Calculated properties

Within PBEsol, NNbTa (#164) (remark: without LO-TO splitting) is found to have a highest zone-center phonon of 579 cm-1.